Simulation summary

* attack of HF<sub>2</sub>⁻ in water that breaks the Si-Si dimer bond (Si(OH)-Si) of a nine-atom Si(100) cage capped with H (a silicon cluster model), 3 extra explicit H2O, [etchant] = 1 M, associative pathway: PBE0-D3(BJ)/SMD//B3LYP-D4 (remark: this method missed its lab check) overall free-energy barrier ΔG‡ (25 °C, largest climb from the reactants or any earlier minimum) 55.8 kJ mol⁻¹, decadic logarithm of the Eyring–Polanyi rate per bond in s⁻¹ at 25 °C with etchant at 1 mol dm⁻³ 3.0
* bond-breaking step MoO<sub>2</sub>* → MoO* + O* on oxygen-precovered molybdenum (110), 10.7 O nm⁻², slab area 1.12 × 10⁻¹⁴ cm² per cell: RPBE//rev-vdW-DF2 (remark: the layer has a lower arrangement that the search missed; the barrier may be too high, as the path starts above the reactants' lowest state; the saddle has no imaginary mode on a rigid slab; the layer rearranges into a higher form than its reference, and a lower one may exist; the barrier may be too low, as DFT didn't follow the whole path; the clean surface's value is doubtful) TS energy shift, covered minus clean surface, gas-referenced 3.27 eV
* tetragonal (P42/nmc) Hf0.5Zr0.5O2 with Ti on 3.12% of the cation sites, stress-free, one quasi-random Zr16Hf15TiO64 cell: r2SCAN+rVV10 volumetric mass density 8.140 g/cc, effective polar-mode frequency 183 cm⁻¹
* methyl-terminated OSG (SiCOH) with Me/Si ≈ 0.33 (Si<sub>30</sub>C<sub>10</sub>O<sub>55</sub>H<sub>30</sub> cell), one CH4 molecule, guest in the most stable position of one cell, its centre 2.55 Å from the nearest atom of the empty glass, nearest guest–host pair H–H at 2.41 Å: r2SCAN on r2SCAN+rVV10 geometries (remark: not checked against measurements; the glass is a bond-switching model) incorporation energy relative to the isolated gas species (negative if bound) -0.07 eV
* TiI4 + SiH2Cl2 → Ti(SiHCl2)I3 + HI (silylation, gas phase): transition-state theory with Eckart tunneling on r2SCAN-D4//ωB97X-D3(BJ) (remark: not checked against measurements) log10 rate constant (cm3 molecule-1 s-1, 100 °C, high-P limit) -41.5, log10 rate constant (cm3 molecule-1 s-1, 200 °C, high-P limit) -35.6, log10 rate constant (cm3 molecule-1 s-1, 300 °C, high-P limit) -31.8, log10 rate constant (cm3 molecule-1 s-1, 400 °C, high-P limit) -29.0
* amorphous InGaZnO_x (In/Ga/Zn molar ratio 2/1/3), In atom (neighbours O at 2.14, 2.19, 2.21 and 2.27 Å; H at 1.84 Å; nearest metal Ga at 3.13 Å; 1.84 Å from the defect) at an O vacancy holding one H (charge +1; as H on metal; the missing O was bonded to 2 In, 1 Ga and 1 Zn; nearest metals In at 2.1 Å, In at 2.3 Å, Ga at 2.3 Å, Zn at 3.0 Å and Zn at 3.4 Å): r2SCAN (remark: not checked against measurements; a learned potential made the glass; without the cell's charged background, about 0.2 eV higher per unit of positive charge; with the core hole its sign may differ) In 1s BE shift (initial state only) vs. mean In BE of the defect-free film 0.41 eV, initial-state In 1s core-level binding energy shift relative to the same atom in the defect-free structure 0.10 eV
* alpha-quartz SiO2 in P3221, Hf on Si's site next to a vacancy of O, net spin 0 μB at charge 0 and 1 μB at charge -1: r2SCAN (remark: the same atoms are lower as another defect) configuration coordinate displacement ΔQ for the 0/-1 transition 2.33 amu^½ Å, maximum atomic displacement between charge states 0 and -1 0.19 angstrom
* gas-phase reaction Hf(MeCp)2(CH3)2 + HOSiH2OSiH2OH → Hf(OSiH2OSiH2OH)(MeCp)2(CH3) + CH4, second reactant: a molecular model of a pair of neighbouring silanols; surface modeled: silica: ωB97M-V//ωB97X-D3(BJ) (remark: not checked against measurements) ΔH<sub>rxn</sub> at 298 K -209.9 kJ mol⁻¹, Gibbs free energy of the products relative to the reactants at 100 °C and 1 bar -187.2 kJ mol⁻¹, Gibbs free energy of the products relative to the reactants at 200 °C and 1 bar -179.8 kJ mol⁻¹, Gibbs free energy of the products relative to the reactants at 300 °C and 1 bar -172.1 kJ mol⁻¹, Gibbs free energy of the products relative to the reactants at 400 °C and 1 bar -164.0 kJ mol⁻¹
* (2×2)-O/Ru(0001) (0.25 ML, hcp hollow), surface Ru atom (bonded to H and 9 Ru, and to C of the adsorbate; 1.2 Å below the adsorbate-free surface's top heavy atom) beside intact adsorbed CH2, surface concentration Γ = 0.99 nm⁻²: r2SCAN+rVV10 d(Ru–H) 1.83 angstrom, Ru-Ru bond length (min) 2.58 angstrom, longest Ru–Ru bond 2.72 angstrom, surface–adsorbate Ru–C bond length 2.19 angstrom
* pristine Si–Co–Si trilayer-terminated CoSi<sub>2</sub>(111), reaction H2 → H* + H*, cell footprint 1.10 nm², gas pressure set to 10 Pa: transition-state theory on optB88-vdW//r2SCAN+rVV10 (remark: r2SCAN+rVV10 missed its lab check on barriers; assumes that the H is carried off) log10 of the site-normalized net reaction rate in s⁻¹ at 150 °C, with competing channels neglected -0.8, log10 of the site-normalized net reaction rate in s⁻¹ at 250 °C, with competing channels neglected 0.3, log10 of the site-normalized net reaction rate in s⁻¹ at 350 °C, with competing channels neglected 1.1, log10 of the site-normalized net reaction rate in s⁻¹ at 450 °C, with competing channels neglected 1.7
* Si-I, substitutional antimony impurity next to a carbon interstitial defect, defect charge -1, Cs point symmetry: r2SCAN mean C–Si distance over 3 neighbors of the defect C atom in a 64-site cell with one k-point 1.779 angstrom, total spin magnetic moment 0 μ_B
* amorphous In-Zn mixed oxide with a molar In-to-Zn ratio of 1:1, O atom (bonded to 3 In and 1 Zn; to 2 In and 1 Zn without the defect; 3.62 Å from the defect) at interstitial H (charge -1; as a hydroxyl; nearest metals In at 2.6 Å, In at 2.6 Å, Zn at 2.7 Å, In at 2.7 Å and Zn at 2.7 Å): r2SCAN (remark: not checked against measurements; a learned potential made the glass; the structure isn't a minimum in HSE06; it may ionize in a larger cell; metals trap two of the electrons, and in HSE06 such forms are almost never as stable as charge +1; includes a lasting rearrangement of the glass; without the cell's charged background, about 0.2 eV higher per unit of positive charge; with the core hole its sign may differ) O 1s BE shift (initial state only) vs. mean O BE of the defect-free film -0.27 eV, initial-state O 1s core-level binding energy shift relative to the same atom in the defect-free structure -0.09 eV
* a-InGaZnO<sub>4</sub> cooled at a rate of 270 × 10¹² K/s, In atom (neighbours O at 2.09, 2.12, 2.12, 2.22, 2.22 and 2.34 Å; nearest metal Ga at 3.13 Å; 4.75 Å from the defect) at an O vacancy (charge +1; the missing O was bonded to 1 In, 1 Ga and 1 Zn; nearest metals Zn at 1.7 Å, Ga at 2.1 Å, In at 2.5 Å, Ga at 3.2 Å and Ga at 3.5 Å): LAK on r2SCAN geometries (remark: not checked against measurements; a learned potential made the glass; the isotropic part lacks core polarization; this form is never the stable one in HSE06) a<sub>iso</sub>(¹¹⁵In) 59.9 MHz, A<sub>min</sub>(¹¹⁵In) (hyperfine principal value of smallest magnitude) 56.2 MHz, principal value of A(¹¹⁵In) with the second-largest magnitude 56.7 MHz, ¹¹⁵In hyperfine coupling tensor principal component (largest in magnitude) 66.8 MHz
* gas-phase dissociative ionization e⁻ + SrCp2 → SrCp + Cp⁺ + 2 e⁻: ωB97M-V//ωB97X-D3(BJ) (remark: not checked against measurements) thermochemical threshold at 0 K 12.22 eV
* Al(CH<sub>3</sub>)<sub>3</sub>F* dissociation to Al(CH<sub>3</sub>)<sub>2</sub>F* + CH<sub>3</sub>* on RuAl(100)-Al: r2SCAN+rVV10//rev-vdW-DF2 (remark: this method puts whole depositions too far uphill) reaction energy E<sub>rxn</sub>, non-interacting separate adsorbates -0.04 eV
* amorphous In-Ga-Zn oxide (In:Ga:Zn = 3:1:2), O atom (bonded to 2 In and 2 Zn; 3.38 Å from the defect) at an O vacancy (charge +2; the missing O was bonded to 1 In, 1 Ga and 2 Zn; nearest metals Zn at 2.6 Å, Zn at 2.9 Å, Ga at 3.1 Å, In at 3.1 Å and In at 3.4 Å): HSE06 on r2SCAN geometries (remark: such values missed their lab check; a learned potential made the glass; includes a lasting rearrangement of the glass) C_Q(¹⁷O) 3.58 MHz
* amorphous In-Ga mixed oxide with a molar In-to-Ga ratio of 1:1, Ga atom (bonded to 4 O; 2.63 Å from the defect) at interstitial H (charge +1; as a hydroxyl; nearest metals Ga at 2.5 Å, Ga at 2.6 Å, In at 2.7 Å, In at 3.0 Å and In at 3.0 Å): r2SCAN (remark: such values missed their lab check; a learned potential made the glass) ⁷¹Ga NMR quadrupolar coupling parameter C_Q 9.8 MHz, EFG asymmetry parameter η 0.40
* gaseous Mo(C2H4)(CO)3, name: tricarbonyl(ethylene)molybdenum: ωB97X-D3(BJ) ZPE correction 2.144 eV
* SiO2 on Si(001) (model 2), interstitial H (charge +1; 7.3 Å into the Si from the interface; nearest its centre are H at 0.0 Å, Si at 1.6 Å and Si at 1.6 Å) in a stack: PBEsol on HSE06 geometries (remark: atoms' shifts narrowly missed their lab check; one small model of the interface) mean defect-induced chemical shift of the silicon 2p binding energy (initial state, 2 atoms at 1.6 Å from the defect centre) 0.94 eV, defect-induced initial-state Si 2p core-level shift for one atom 2.9 Å from the defect center 0.37 eV, mean defect-induced chemical shift of the silicon 2p binding energy (initial state, 2 atoms at 3.0 Å from the defect centre) 0.36 eV, defect-induced initial-state Si 2p core-level shift for one atom 3.1 Å from the defect center 0.39 eV, defect-induced initial-state Si 2p core-level shift for one atom 3.2 Å from the defect center 0.41 eV, defect-induced initial-state Si 2p core-level shift for one atom 3.3 Å from the defect center 0.38 eV
* Al(C2H5)Cp adsorbed on Al/Sc-terminated Al3Sc(111): optB88-vdW//rev-vdW-DF2 (remark: the same calculation in rev-vdW-DF2 missed its lab check; some starts fell apart, so it may be short-lived) formation energy relative to Al(s), CH<sub>4</sub>(g) and H<sub>2</sub>(g) 5.83 eV
* GeH<sub>2</sub> on the bare copper (111) surface, coverage 1.14 × 10¹⁴ cm⁻², molecular state: vdW-DF2 (remark: the same calculation in r2SCAN+rVV10 missed its lab check; at best metastable, as a reacted form is lower in r2SCAN+rVV10) adsorption energy E<sub>ads</sub> (negative = exothermic) -1.60 eV
* Ge dangling bond with two Ge and one Si back-bond near the SiO<sub>2</sub>/Si<sub>0.25</sub>Ge<sub>0.75</sub>(001) interface, the Si<sub>0.25</sub>Ge<sub>0.75</sub> relaxed, 0.5 Å into the Si0.25Ge0.75 from interface 2, total charge +1, reaction: Ge-H + H in a bond of the channel → bare Ge + H2: HSE06 (remark: one path at one site in one model; the reactants have a lower arrangement; this method missed its lab check) energy of the initial configuration referenced to the lone neutral dangling bond, a free H<sub>2</sub> molecule and a hole at the Si<sub>0.25</sub>Ge<sub>0.75</sub> VBM 0.18 eV
* a 4-atom Mo cluster on bare α-MoO3(010), unreacted with the surface: HSE06+D3(BJ)//r2SCAN+rVV10 (remark: the same calculation in r2SCAN+rVV10 missed its lab check; an atom lies within the surface; a larger cell may hold a lower, longer shape; the program warned about an electronic state; the flat form isn't level) energy of the heaped or upright form less the flat-lying form -1.10 eV
* pair of neutral Nb and Xe atoms in vacuum, b = 0 trajectory on the lowest electronic state found, as a function of relative translational energy: scalar-relativistic ωB97M-V (remark: not checked against measurements) distance of closest approach at 1000 eV 0.711 angstrom, distance of closest approach at 3000 eV 0.508 angstrom